Calculated properties

At the HSE06 on r2SCAN+rVV10 geometries level, MgO in the rock-salt structure with Be occupying 8 of the 16 Mg sites in the cell (most favorable arrangement found, no external stress) (remark: not checked against measurements; the rock-salt cell is probably only metastable; the rock-salt cell is far from its ideal form) shows an energy relative to 0.5 rock-salt MgO + 0.5 wurtzite BeO of 273.8 meV per formula unit.